First-principles data

compound  case  method  remark  result
reaction Mo((CH3)3CN)2(N(CH3)2)2* → Mo((CH3)3CN)2(N(CH3)2)* + N(CH3)2* on Mo(110) precovered with 4.6 H per nm²  lateral cell area: 1.75 nm²  harmonic transition-state theory on optB88-vdW//rev-vdW-DF2  the same calculation in rev-vdW-DF2 missed its lab check on clean surfaces' barriers; may be too fast, as any rise to the separated fragments isn't counted  log10 of the forward rate constant in s⁻¹ (200 °C) 6.3; log10 of the forward rate constant in s⁻¹ (300 °C) 7.5; log10 of the forward rate constant in s⁻¹ (400 °C) 8.4; log10 of the reaction probability per collision from the gas (300 °C, if the layer doesn't block it) 0.0
reaction Ru(tmm)* → Ru* + tmm* on Ru(10-11)  tmm: trimethylenemethane  harmonic transition-state theory on RPBE//rev-vdW-DF2  an earlier saddle may be higher  log10 of the forward rate constant in s⁻¹ (200 °C) 8.9; log10 of the forward rate constant in s⁻¹ (300 °C) 9.6; log10 of the forward rate constant in s⁻¹ (400 °C) 10.1; log10 of the backward rate constant in s⁻¹ (300 °C, per site at unit coverages) 9.7